Task: estimate the r²SCAN result for LaGaAsBi in No. 20 (at 1 GPa).
Answer: longest distance from La to its first shell of neighbours 3.488 Å and change in volume -1.500 %